{"compound": "Sm(HCO2)3", "space_group": "R3m", "method": "DFT-r2SCAN", "per-axis rms displacement of Sm atoms from equilibrium at 298 K [Å]": 0.073, "per-axis rms displacement of H atoms from equilibrium at 298 K [Å]": 0.203, "per-axis rms displacement of C atoms from equilibrium at 298 K [Å]": 0.104, "per-axis rms displacement of O atoms from equilibrium at 298 K [Å]": 0.111}
{"compound": "MgCdS2", "space_group": "R-3m", "method": "DFT-r2SCAN", "per-axis rms displacement of Mg atoms from equilibrium at 298 K [Å]": 0.101, "per-axis rms displacement of Cd atoms from equilibrium at 298 K [Å]": 0.099, "per-axis rms displacement of S atoms from equilibrium at 298 K [Å]": 0.091}
{"compound": "FeNi3", "space_group": "P6_3/mmc", "method": "DFT-r2SCAN", "per-axis rms displacement of Fe atoms from equilibrium at 298 K [Å]": 0.066, "per-axis rms displacement of Ni atoms from equilibrium at 298 K [Å]": 0.064}
{"compound": "Sr2CaSnSe4", "space_group": "P2/m", "method": "r2SCAN+rVV10", "per-axis rms displacement of Sr atoms from equilibrium at 298 K [Å]": 0.099, "per-axis rms displacement of Ca atoms from equilibrium at 298 K [Å]": 0.103, "per-axis rms displacement of Sn atoms from equilibrium at 298 K [Å]": 0.125, "per-axis rms displacement of Se atoms from equilibrium at 298 K [Å]": 0.100}
{"compound": "Ba2Ir3O8", "space_group": "C2/m", "method": "DFT-r2SCAN", "per-axis rms displacement of Ba atoms from equilibrium at 298 K [Å]": 0.092, "per-axis rms displacement of Ir atoms from equilibrium at 298 K [Å]": 0.072, "per-axis rms displacement of O atoms from equilibrium at 298 K [Å]": 0.093}
{"compound": "Co3TeO8", "space_group": "R-3m", "method": "r2SCAN+U+rVV10", "per-axis rms displacement of Co atoms from equilibrium at 298 K [Å]": 0.069, "per-axis rms displacement of Te atoms from equilibrium at 298 K [Å]": 0.070, "per-axis rms displacement of O atoms from equilibrium at 298 K [Å]": 0.080}
{"compound": "Ba2GaBiO", "space_group": "P2_1/m", "method": "r2SCAN+rVV10", "per-axis rms displacement of Ba atoms from equilibrium at 298 K [Å]": 0.112, "per-axis rms displacement of Ga atoms from equilibrium at 298 K [Å]": 0.113, "per-axis rms displacement of Bi atoms from equilibrium at 298 K [Å]": 0.108, "per-axis rms displacement of O atoms from equilibrium at 298 K [Å]": 0.117}
{"compound": "CF-type CaAl2O4", "method": "DFT-r2SCAN", "per-axis rms displacement of Ca atoms from equilibrium at 298 K [Å]": 0.061, "per-axis rms displacement of Al atoms from equilibrium at 298 K [Å]": 0.056, "per-axis rms displacement of O atoms from equilibrium at 298 K [Å]": 0.060}
{"compound": "Mg7FeSi4O16", "space_group": "P-1", "method": "r2SCAN+U", "per-axis rms displacement of Mg atoms from equilibrium at 298 K [Å]": 0.072, "per-axis rms displacement of Fe atoms from equilibrium at 298 K [Å]": 0.072, "per-axis rms displacement of Si atoms from equilibrium at 298 K [Å]": 0.059, "per-axis rms displacement of O atoms from equilibrium at 298 K [Å]": 0.072}
{"compound": "AgInGeS4", "space_group": "I-4", "method": "r2SCAN+rVV10", "per-axis rms displacement of Ag atoms from equilibrium at 298 K [Å]": 0.169, "per-axis rms displacement of In atoms from equilibrium at 298 K [Å]": 0.122, "per-axis rms displacement of Ge atoms from equilibrium at 298 K [Å]": 0.113, "per-axis rms displacement of S atoms from equilibrium at 298 K [Å]": 0.128}
{"compound": "KHoBeF6", "space_group": "P2_1/m", "method": "DFT-r2SCAN", "per-axis rms displacement of K atoms from equilibrium at 298 K [Å]": 0.135, "per-axis rms displacement of Ho atoms from equilibrium at 298 K [Å]": 0.075, "per-axis rms displacement of Be atoms from equilibrium at 298 K [Å]": 0.090, "per-axis rms displacement of F atoms from equilibrium at 298 K [Å]": 0.122}
{"compound": "Ba2Zr7O16", "space_group": "R-3", "method": "DFT-r2SCAN", "per-axis rms displacement of Ba atoms from equilibrium at 298 K [Å]": 0.069, "per-axis rms displacement of Zr atoms from equilibrium at 298 K [Å]": 0.058, "per-axis rms displacement of O atoms from equilibrium at 298 K [Å]": 0.074}
{"compound": "Li2CoW2O8", "space_group": "P-1", "method": "r2SCAN+U", "per-axis rms displacement of Li atoms from equilibrium at 298 K [Å]": 0.116, "per-axis rms displacement of Co atoms from equilibrium at 298 K [Å]": 0.075, "per-axis rms displacement of W atoms from equilibrium at 298 K [Å]": 0.062, "per-axis rms displacement of O atoms from equilibrium at 298 K [Å]": 0.081}
{"compound": "Sc2Te3", "space_group": "Fddd", "method": "r2SCAN+rVV10", "per-axis rms displacement of Sc atoms from equilibrium at 298 K [Å]": 0.105, "per-axis rms displacement of Te atoms from equilibrium at 298 K [Å]": 0.100}
{"compound": "MoSi2-type Ti2Zn", "space_group": "I4/mmm", "method": "DFT-r2SCAN", "per-axis rms displacement of Ti atoms from equilibrium at 298 K [Å]": 0.081, "per-axis rms displacement of Zn atoms from equilibrium at 298 K [Å]": 0.097}
{"compound": "CuSeO4·H2O", "space_group": "P-1", "method": "DFT-r2SCAN", "per-axis rms displacement of Cu atoms from equilibrium at 298 K [Å]": 0.101, "per-axis rms displacement of H atoms from equilibrium at 298 K [Å]": 0.177, "per-axis rms displacement of Se atoms from equilibrium at 298 K [Å]": 0.089, "per-axis rms displacement of O atoms from equilibrium at 298 K [Å]": 0.118}
{"compound": "Pd4Se", "space_group": "P-42_1c", "method": "DFT-r2SCAN", "per-axis rms displacement of Pd atoms from equilibrium at 298 K [Å]": 0.094, "per-axis rms displacement of Se atoms from equilibrium at 298 K [Å]": 0.084}
{"compound": "GaSbO4", "space_group": "I4_1md", "method": "DFT-r2SCAN", "per-axis rms displacement of Ga atoms from equilibrium at 298 K [Å]": 0.060, "per-axis rms displacement of Sb atoms from equilibrium at 298 K [Å]": 0.050, "per-axis rms displacement of O atoms from equilibrium at 298 K [Å]": 0.069}
{"compound": "L12 ScRh3", "method": "DFT-r2SCAN", "per-axis rms displacement of Sc atoms from equilibrium at 298 K [Å]": 0.078, "per-axis rms displacement of Rh atoms from equilibrium at 298 K [Å]": 0.068}
{"compound": "CoFeAlO4", "space_group": "P4122", "method": "r2SCAN+U", "per-axis rms displacement of Co atoms from equilibrium at 298 K [Å]": 0.066, "per-axis rms displacement of Fe atoms from equilibrium at 298 K [Å]": 0.065, "per-axis rms displacement of Al atoms from equilibrium at 298 K [Å]": 0.061, "per-axis rms displacement of O atoms from equilibrium at 298 K [Å]": 0.067}
{"compound": "Y3BiO7", "space_group": "Cmcm", "method": "DFT-r2SCAN", "per-axis rms displacement of Y atoms from equilibrium at 298 K [Å]": 0.071, "per-axis rms displacement of Bi atoms from equilibrium at 298 K [Å]": 0.054, "per-axis rms displacement of O atoms from equilibrium at 298 K [Å]": 0.085}
{"compound": "LiLa2RuO6", "space_group": "P21/c", "method": "DFT-r2SCAN", "per-axis rms displacement of Li atoms from equilibrium at 298 K [Å]": 0.117, "per-axis rms displacement of La atoms from equilibrium at 298 K [Å]": 0.079, "per-axis rms displacement of Ru atoms from equilibrium at 298 K [Å]": 0.062, "per-axis rms displacement of O atoms from equilibrium at 298 K [Å]": 0.088}
{"compound": "V3GaC", "space_group": "Cmcm", "method": "DFT-r2SCAN", "per-axis rms displacement of V atoms from equilibrium at 298 K [Å]": 0.064, "per-axis rms displacement of Ga atoms from equilibrium at 298 K [Å]": 0.068, "per-axis rms displacement of C atoms from equilibrium at 298 K [Å]": 0.065}
{"compound": "BaSr3Te4", "space_group": "Pm-3m", "method": "r2SCAN+rVV10", "per-axis rms displacement of Ba atoms from equilibrium at 298 K [Å]": 0.105, "per-axis rms displacement of Sr atoms from equilibrium at 298 K [Å]": 0.114, "per-axis rms displacement of Te atoms from equilibrium at 298 K [Å]": 0.109}